We ran r²SCAN+U on MgMoO₆Se [No. 173] and found that its density is 3.80 g/cm³ and its formation energy with respect to competing phases is 47 meV per atom.
When ScLu₂O₄Br [No. 63] is calculated with PBE, the density is 7.11 g/cm³, the formation energy with respect to competing phases is 22 meV per atom and the E_coh is 6.55 eV per atom.
When LaNaTe₄ [No. 125] is calculated with r2SCAN, the shear modulus is 16 GPa and the tensile modulus is 41 GPa.
We ran PBE on BaTeO₂F₂ [No. 152] and found that its calculated direct gap Eg^dir is 3.95 eV.
When orthorhombic calcium zirconium trioxide [No. 62] is calculated with diffusion Monte Carlo on cohesion (with LDA's fixed nodes, against r²SCAN), the ΔE_coh (DMC − DFT) is 0.03 eV per atom.
We ran r2SCAN on HgNb₂Ti₄Sb [No. 47] and found that its net magnetic moment μ is 0.0 Bohr magnetons per atom.
We ran r²SCAN+rVV10 on cobaltous sulfide (CoS) [No. 216] and found that its density is 4.04 g/cm³ and its E_coh is 4.40 eV per atom. Experiment gives CoS (P63/mmc) a density of 5.95 g/cm³ and a cohesive energy of 4.1 eV per atom.
We ran r²SCAN+rVV10 on BaAgInP2 [I-4m2] and found that its density is 5.92 g/cm³, its formation energy with respect to competing phases is 71 meV per atom and its E_coh is 3.65 eV per atom.
We ran r²SCAN+rVV10 on LiRuO3 [R3c] and found that its maximum altermagnetic splitting ΔE_max is 0.28 eV, its average altermagnetic (AM) splitting of opposite-spin bands is 0.059 eV and its stabilization energy of the best altermagnetic state over the best non-altermagnetic state is 63.4 meV per magnetic atom.
When BiRb₃Br₆ [No. 146] is calculated with r²SCAN+rVV10, the enthalpy of formation is -1.5 eV per atom.
When ferric fluoride (FeF₃) [No. 194] is calculated with r²SCAN+U, the calculated direct gap Eg^dir is 3.76 eV.
When SnGaCsTe₄ [No. 3] is calculated with r²SCAN+rVV10, the enthalpy of formation is -0.5 eV per atom.
We ran r2SCAN on MnRb₂Cl₆ [No. 225] and found that its calculated bandgap energy is 1.5 eV.
When RbCoF4 [C2/c] is calculated with r²SCAN+U, the density is 4.12 g/cm³ and the formation energy with respect to competing phases is 10 meV per atom.
When caesium silver bismuth bromide double perovskite is calculated with HSEsol, the net magnetic moment μ is 0.0 Bohr magnetons per atom.
When NaCsP₃ [No. 69] is calculated with HSEsol, the enthalpy of formation is -0.4 eV per atom.
We ran r²SCAN+rVV10 on MnO2 [R-3m] and found that its density is 4.64 g/cm³, its formation energy with respect to competing phases is 89 meV per atom and its E_coh is 5.04 eV per atom. As measured, MnO2 (phase not stated) has a density of 5 g/cm³ (298 K) and a cohesive energy of 1299.1 kJ/mol (298 K).
When GdCs₅Te₄ [No. 115] is calculated with PBE, the density is 3.58 g/cm³, the formation energy with respect to competing phases is 63 meV per atom and the E_coh is 2.82 eV per atom.
When LiBeCO₃F [No. 146] is calculated with r2SCAN, the enthalpy of formation is -2.4 eV per atom.
We ran r2SCAN on NiPa₂PTe [No. 194] and found that its mean atomic volume is 21 Å³/atom.
We ran r²SCAN+U on CoNiTl₂Cl₆ [No. 123] and found that its largest local moment is 2.64 Bohr magnetons, its net magnetization is 0.00 T and its energy change from FM to the most stable non-FM ordering is -106 meV per magnetic atom.
We ran r²SCAN+U on KMn2CrO6 [Cmcm] and found that its calculated bandgap energy is 1.8 eV.
When Pt₃Tl₂SeS₃ [No. 2] is calculated with r²SCAN+rVV10, the K0 is 64 GPa.
When CuK₂O₂ [No. 72] is calculated with r2SCAN, the mean atomic volume is 17 Å³/atom.